[revPBE] BaSrSbVO6 in Pm: computed energy gap = 0.00 eV
[DFT (LDA)] Ru3Pt in Imm2, (100) surface plane, 6.8 Å film (remark: doubtful: it includes the strain energy of another functional's geometry): specific surface energy = 3.64 J/m2